Calculated properties

Task: estimate the PW91 result for K2SbNbO6 (space group P4/mmm).
Answer: cell volume per atom 13 Å^3/atom